First-principles data

Crystal  Space group  Case  Theory  Remark  Result
Pt2NiCuAl6  Cm  -  HSE06  -  near-Fermi-level density of states (DOS, window half-width ≈ 0.4 eV) 0.166 states/eV per atom
Au<sub>3</sub>SnBiSb  Cmcm  -  optB88-vdW  -  near-Fermi-level density of states (DOS, window half-width ≈ 0.4 eV) 0.447 states/eV per atom
NbRhNi<sub>4</sub>  F-43m  Co substituting for Rh, 1 out of 4  PBEsol+DMFT  -  maximum long-time d-shell magnetic moment in the paramagnetic phase 1.515 Bohr magnetons; largest equal-time local magnetic moment of any d shell 1.827 Bohr magnetons
CuPS  Pnma  neutral S self-interstitial, 24-atom supercell, referenced to the pure elements  HSE06  doubtful: it includes the strain energy of another functional's geometry  formation energy E<sub>f</sub> 1.73 eV
Cu3Au-type ZrPt<sub>3</sub>  -  (111) surface, d<sub>slab</sub> = 6.9 Å  PET-MAD-S 1.6 (machine-learned potential)  -  surface energy γ 1.99 J m-2
Sc<sub>3</sub>PtGa<sub>5</sub>  P-62m  neutral Pt antisite on the Sc site, 27-atom host supercell  r2SCAN  -  mean outward relaxation of the nearest neighbours around the defect -0.018 Å; displacement d<sub>max</sub> of the most displaced host atom 0.215 Å
Co<sub>2</sub>Al<sub>5</sub>  R-3m  (11-20) surface, d<sub>slab</sub> = 6.9 Å  MACE-MPA-0 (machine-learned potential)  -  surface energy γ 1.40 J m-2
CoPtSi  F-43m  -  MS-B86bl  -  near-Fermi-level density of states (DOS, window half-width ≈ 0.4 eV) 0.470 states/eV per atom